Simulation summary

| Crystal | Symmetry | Case | Method | Remark | Result |
|---|---|---|---|---|---|
| monoclinic hafnia | - | Br<sub>O</sub>, charge 0, spin 1/2, on the O site with 3 Hf at a mean 2.08 Å, about C1 symmetry, nucleus: Hf with 6 O at 2.08 to 2.24 Å and 1 Br at 2.49 Å, with the most spin | PBEsol on HSE06 geometries | - | Voronoi atomic spin population ρ 0.283 electrons |
| ordered Mg<sub>0.75</sub>Cd<sub>0.25</sub>Te | P-43m, no. 215 | Ge<sub>Cd</sub>, an ordered alloy | DD-RSH-CAM | - | r<sub>min</sub>(Ge–Te), charge state q = +2 2.62 Å; distance of the Ge atom from the lattice site, charge +2 0.02 Å; r<sub>min</sub>(Ge–Te), charge state q = +1 2.75 Å; distance of the Ge atom from the lattice site, charge +1 0.00 Å; r<sub>min</sub>(Ge–Te), charge state q = -1 2.88 Å; distance of the Ge atom from the lattice site, charge -1 1.16 Å |
| one F atom replacing one O atom in amorphous In-Zn oxide (In:Zn atomic ratio 1:3) | - | at an O site originally bonded to Zn at 1.99 Å, Zn at 2.02 Å, In at 2.13 Å, In at 2.30 Å | hybrid DFT (HSE06) | a learned potential made the glass; not checked against measurements; one site in one model; includes a lasting rearrangement of the glass | ΔE<sub>rxn</sub> of O vacancy filling (½F<sub>2</sub> reference, charge 0 → +1, E<sub>F</sub> = E<sub>C</sub>, negative when favored) -4.72 eV; ΔE<sub>rxn</sub> of O vacancy filling (½F<sub>2</sub> reference, charge +2 → +1, E<sub>F</sub> = E<sub>C</sub>, negative when favored) -4.45 eV |
| the reaction Ru(Me-amd)2(CO)2* → Ru(Me-amd)2(CO)* + CO* on Ru/Si-terminated CsCl-type RuSi(110) | - | Me-amd: N,N'-dimethylacetamidinate | rev-vdW-DF2 | this method puts whole depositions too far uphill | reaction energy with each species adsorbed separately -2.53 eV |
| amorphous In-Ga-Zn oxide (In:Ga:Zn = 10:1:1) | - | In atom (neighbours O at 2.15, 2.17, 2.22 and 2.43 Å; H at 1.73 Å; nearest metal Ga at 3.17 Å; 1.73 Å from the defect) at an O vacancy holding two H (charge 0; as two H on metals; the missing O was bonded to 3 In and 1 Ga; nearest metals Ga at 1.8 Å, In at 2.3 Å, In at 2.4 Å, In at 2.5 Å and In at 3.6 Å) | DFT (r2SCAN) | not checked against measurements; a learned potential made the glass; includes a lasting rearrangement of the glass; with the core hole its sign may differ | In 1s binding energy shift in the initial-state approximation, relative to the In mean in the pristine film 0.50 eV; In 1s BE shift (initial state only, same atom, defective minus pristine) -0.32 eV |
| HF-dosed β-Si<sub>3</sub>N<sub>4</sub>(10-10) with 4.5 nm⁻² NH<sub>2</sub> and 4.5 nm⁻² NH, at HF coverage 3.0 nm⁻² | - | 1.32 nm² cell | r2SCAN+rVV10 | - | highest occupied energy level in the top half of the slab with respect to vacuum -4.60 eV; CBM of the slab's upper half vs. vacuum -0.61 eV |
| α-quartz germania | - | (Al<sub>Ge</sub>–Si<sub>Ge</sub>) defect complex, charge +1, spin 1, about C1 symmetry, nucleus: Al with 4 O at 1.68 to 1.84 Å, part of the defect, 1.84 Å from the atom with the most spin | DD-PBE0 on HSE06 geometries | the isotropic part lacks core polarization | a<sub>iso</sub>(²⁷Al) -24.7 MHz; ²⁷Al dipolar hyperfine coupling b (A<sub>∥</sub> = a<sub>iso</sub> + 2b) -0.83 MHz |
| oxidation of the Si-Si bond in the silicon cluster model SiH(OH)<sub>2</sub>-SiH<sub>3</sub> by aqueous H<sub>2</sub>O<sub>2</sub>/HF | - | 3 further explicit waters, etchant at 1 mol/L, its parts already together, multistep oxidation | ωB97M-V/SMD//B3LYP-D4 | this method missed its lab check; the change with temperature is unreliable | free energy of activation ΔG<sub>act</sub> (80 °C, max. rise from reactants or any prior minimum) 102.5 kJ/mol; log10 of the reaction rate per bond in 1/s from the Eyring equation at 80 °C with the preassociated etchant complex at 1 M -2.3 |
| the reaction Hf(CH3O)(MeCp)2(CH3)(g) + 1/2 Si2Cl6(g) → HfSi(s) + 2 cyclo[C(CH2)CHCHCHCH](g) + CO(g) + 1/2 H2(g) + CH4(g) + 3 HCl(g) | - | - | optB88-vdW//rev-vdW-DF2 | this method missed its lab check, putting depositions too far uphill | ΔE<sub>rxn</sub> (electronic) 7.96 eV; Δ<sub>r</sub>G at 200 °C, p<sub>i</sub> = 1 bar for every gas 3.29 eV; Δ<sub>r</sub>G at 300 °C, p<sub>i</sub> = 1 bar for every gas 2.45 eV; Δ<sub>r</sub>G at 400 °C, p<sub>i</sub> = 1 bar for every gas 1.62 eV |
| MgZnSe2 | P-4m2 | As on Se's site, an ordered alloy, with the pure elements as reservoirs | rev-vdW-DF2 with HSE06 band edges | not checked against measurements | midgap formation energy 2.24 eV; most stable charge state with the Fermi level at midgap -1 e |
| zinc-blende Si<sub>0.5</sub>Ge<sub>0.5</sub> | F-43m, no. 216 | Fe<sub>Si</sub>, an ordered alloy, charge -2, spin 2, about Td symmetry, nucleus: Fe with 4 Ge at 2.43 Å, part of the defect and with the most spin | PBEsol on HSE06 geometries | transition-metal guests' couplings missed their lab check; a mean over unlike nuclei or directions; the orbital term is left out, and may be large | ⁵⁷Fe Fermi contact coupling -4.27 MHz; axial component T of the ⁵⁷Fe hyperfine tensor (A∥ = a<sub>iso</sub> + 2T) 0.00 MHz |
| anatase-phase TiO<sub>2</sub> in which 1 Sc and 1 Sb replace Ti atoms in a cell of 16 formula units | - | lowest arrangement found, stress-free, space group Pm, the ideal anatase cell's axes a ≤ b, single domain at 0 K and fixed strain | DFT (LDA) | the same calculation in r2SCAN+rVV10 missed its lab check | dielectric constant along a between fields of ±1 MV/cm 53.3; dielectric polarisation induced along a by a 1 MV cm⁻¹ field 4.63 μC/cm²; W<sub>st</sub> (1 MV/cm, E ∥ a) 2.27 J/cm³ |